Crystal, Symmetry, System, Functional, Remark, Calculated energy band gap [eV], lab value
rhombohedral BaS, R3m, -, evGW0@PBEsol, -, 3.60, "BaS (rock salt, Fm-3m): band gap = 3.8 eV"
triclinic Mg5ZnS2Se2Te2, P1, -, PBEsol, -, 1.61, -
tetragonal ordered Ta0.25Nb1.75Pt, I4mm, -, r²SCAN, -, 0.00, -
InAlBP3, Cm, +1.2% uniaxial strain along [010], PBEsol+D3, -, 0.48, -
orthorhombic TiO2, Pna2_1, -, HSE06, -, 4.96, "TiO2 (anatase, I41/amd): band gap = 3.3 eV (298 K, stated as direct)"
rhombohedral MgTiO3, R32, -, HSE06, -, 3.53, "MgTiO3 (geikielite, R-3): band gap = 3.7 eV"
monoclinic Nb6Pt3CuNi2, C2/m, pressurized to 20 GPa, HSE06, -, 0.00, -
tetragonal TaPb2CGe2, I-4m2, -, HSE06, -, 0.00, -
monoclinic HfSn4S10, C2/m, -, evGW0@PBEsol, -, 1.84, -
triclinic ordered Cd0.5Zn0.5SiSb0.5P1.5, P1, -, RS-DDH, -, 1.46, -
tetragonal BaMgAsF, P4/nmm, at the lattice parameters of BaMgPF, N12-SX, -, 1.99, -
orthorhombic VNi, Cmmm, at the lattice parameters of VRh, r²SCAN, -, 0.00, -
trigonal BSe, P-3m1, at the lattice parameters of BS, mTASK, -, 2.92, -
orthorhombic Sn2HfSiO8, Cmmm, -, r²SCAN, -, 3.00, -
orthorhombic Zr2Co2Sn, Cmmm, -, PBEsol, -, 0.00, -
LiInTe2, P-3m1, -1.5% uniaxial strain along [11-20], HSE06, -, 0.65, "unstrained LiInTe2 (tetragonal, I-42d): band gap = 1.5 eV (direct)"
trigonal ordered InP0.75As0.25, P3m1, -, vdW-DF3-opt2, doubtful: the gap is so narrow that the bands may be crossed or inverted, 0.05, -
tetragonal ordered Ta0.5Nb0.5Mo, P4/mmm, -, rMS-RPBEl, -, 0.00, -
orthorhombic CoB, Pnma, "biaxial ε_∥ = -0.8%, (001) plane", r2SCAN+rVV10, -, 0.00, "unstrained CoB (Pnma): band gap = 0 eV (a metal, no gap)"
B19 MoRh, -, "uniaxial strain ∥ [010]: +2.4%, transverse dimensions constant", PBEsol, -, 0.00, "unstrained MoRh (phase not stated): band gap = 0 eV (a metal, no gap)"
hexagonal Ca3Mg3In2, P-62m, -, HSE06, -, 0.00, -
HfPdGe, F-43m, on the lattice of TiPdGe, HSE06, -, 0.96, -
CdZn2Te3, Cc, +0.75% biaxial strain in the (001) plane, PBEsol, -, 0.90, -
tetragonal Pd2CuIn, P4/mmm, -, HSE12s, -, 0.00, -
tetragonal Cs2CaI4, I4/mmm, "+1.6% biaxial strain parallel to (001), zero out-of-plane strain", PBEsol+SOC, -, 3.47, -
monoclinic Ba2Cu3AgO4, C2/m, pressurized to 3 GPa, r2SCANh, -, 2.71, -
hexagonal V2CSb, P6_3/mmc, -, LDA, -, 0.00, -
monoclinic AlIn3Ga2As2P4, C2, -, PBEsol, -, 0.79, -
tetragonal ordered Mg0.5Cd0.5PtIn, P-4m2, "biaxial ε_∥ = +2%, (001) plane", PBEsol, -, 0.00, -
trigonal Mg2Hg4Se5Te, P3m1, at the lattice parameters of Mg2Cd4Se5Te, HISS, -, 0.39, -
θ-Al2O3, C2/m, -, HSE06, -, 6.57, band gap = 7.4 eV (θ)
trigonal ordered TaMoS3.5Se0.5, P3m1, -, HSE12, -, 0.00, -